DFT results

compound	symmetry	system	method	remark	result
diamond-cubic Ge	Fd-3m	-	PBEsol	-	electronic density of states near the Fermi level (within about 0.4 eV) 0.039 states/eV per atom
C15 HfV2	Fd-3m, No. 227	point defect Ta_V, 1 in 16	PW91	doubtful	electronic density of states near the Fermi level (within about 0.4 eV) 1.776 states/eV per atom
V2CN	P4/mmm, No. 123	point defect B_C, 25% B	LDA	-	electronic density of states near the Fermi level (within about 0.4 eV) 0.612 states/eV per atom
VNbO4	Pmn21, No. 31	-	r2SCAN+rVV10	-	electronic density of states near the Fermi level (within about 0.4 eV) 0.385 states/eV per atom; electron spin polarization in an energy window around E_F 62.71 %; maximum local spin moment 1.561 μB